Compound	Space group	Method	Result	experiment
trigonal BiCuS2	No. 156	r2SCAN	mass density 6.48 g/cm³; energy relative to competing phases 26 meV/atom; cohesive energy per atom 3.36 eV atom⁻¹	BiCuS2 (emplectite, Pnma): density = 6.429 g/cm³ (calculated from X-ray cell)
Heusler Ni2TaGa	-	r2SCAN	mass density 11.77 g/cm³; cohesive energy per atom 5.39 eV atom⁻¹; D(E_F) 0.476 per eV per atom	-
cubic Tm6In2B	No. 225	r2SCAN	mass density 9.07 g/cm³; energy relative to competing phases -24 meV/atom; D(E_F) 0.52 per eV per atom	-
tetragonal KPbNbTcO6	No. 99	r2SCAN+rVV10	mass density 7.00 g/cm³; energy relative to competing phases 8 meV/atom; cohesive energy per atom 5.65 eV atom⁻¹	-
tetragonal WN2Cl4	No. 87	r2SCAN+U+rVV10	mass density 3.75 g/cm³; energy relative to competing phases 104 meV/atom	-
Ba4Fe3TiO12	Cm	r2SCAN	mass density 6.02 g/cm³; energy relative to competing phases 3 meV/atom; cohesive energy per atom 5.59 eV atom⁻¹	-
tetragonal MgMnAs	No. 129	r2SCAN	mass density 4.93 g/cm³; cohesive energy per atom 3.09 eV atom⁻¹; D(E_F) 0.44 per eV per atom	-
hexagonal Co3Si	No. 194	r2SCAN	mass density 8.03 g/cm³; energy relative to competing phases 98 meV/atom; cohesive energy per atom 4.86 eV atom⁻¹; D(E_F) 0.57 per eV per atom	-
trigonal Ca2ThSi6	No. 164	r2SCAN	mass density 3.97 g/cm³; energy relative to competing phases 55 meV/atom; cohesive energy per atom 4.68 eV atom⁻¹; D(E_F) 0.31 per eV per atom	-
tetragonal NpTe2	No. 129	r2SCAN+rVV10	mass density 9.09 g/cm³; energy relative to competing phases -40 meV/atom; cohesive energy per atom 4.52 eV atom⁻¹	-
triclinic Fe2O3	No. 2	r2SCAN+U	mass density 4.85 g/cm³	Fe2O3 (haematite, R-3c): density = 5.2 g/cm³
monoclinic MnCr4VS8	No. 6	r2SCAN	mass density 3.96 g/cm³; energy relative to competing phases 52 meV/atom; cohesive energy per atom 4.33 eV atom⁻¹; D(E_F) 0.27 per eV per atom	-
hexagonal Y3BeB5	No. 189	PBE	mass density 4.77 g/cm³; energy relative to competing phases 53 meV/atom; cohesive energy per atom 5.73 eV atom⁻¹; D(E_F) 0.46 per eV per atom	-
monoclinic Y2RhSi2	No. 12	r2SCAN	mass density 5.70 g/cm³; energy relative to competing phases -4 meV/atom; cohesive energy per atom 5.64 eV atom⁻¹; D(E_F) 0.40 per eV per atom	-
rhombohedral Sr3CaSi8	No. 155	r2SCAN	mass density 3.19 g/cm³; energy relative to competing phases 15 meV/atom; cohesive energy per atom 4.14 eV atom⁻¹; D(E_F) 0.15 per eV per atom	-
monoclinic CuNi2Sb2O6(OH)4	No. 14	r2SCAN	mass density 5.77 g/cm³; energy relative to competing phases 23 meV/atom; cohesive energy per atom 4.18 eV atom⁻¹	-
triclinic FeAuF5	No. 2	r2SCAN+U	mass density 5.79 g/cm³; energy relative to competing phases 47 meV/atom	-
HoNbRu4Ge2	I41/amd	PBE	mass density 10.77 g/cm³; energy relative to competing phases 19 meV/atom	-
orthorhombic CdCrO4	No. 63	PBE	mass density 4.19 g/cm³; energy relative to competing phases -162 meV/atom; cohesive energy per atom 4.50 eV atom⁻¹	density = 4.5 g/cm³ (orthorhombic, 298 K)
orthorhombic Lu2BeO4	No. 70	r2SCAN	mass density 8.63 g/cm³; energy relative to competing phases 146 meV/atom; cohesive energy per atom 6.87 eV atom⁻¹	-
trigonal Li2TcBr6	No. 149	r2SCAN+rVV10	mass density 4.39 g/cm³; energy relative to competing phases 11 meV/atom; cohesive energy per atom 3.16 eV atom⁻¹	-
monoclinic MnCoB2	No. 11	PBE	mass density 7.00 g/cm³; energy relative to competing phases 55 meV/atom; cohesive energy per atom 5.74 eV atom⁻¹; D(E_F) 0.63 per eV per atom	-
tetragonal V2NiAl7	No. 139	r2SCAN	mass density 4.16 g/cm³; energy relative to competing phases 28 meV/atom; cohesive energy per atom 4.30 eV atom⁻¹; D(E_F) 0.25 per eV per atom	-
tetragonal Rb2Se	No. 136	PBE	mass density 2.58 g/cm³; cohesive energy per atom 2.37 eV atom⁻¹	Rb2Se (Fm-3m): density = 3.22 g/cm³, cohesive energy = 2.78 eV per atom (heats of formation)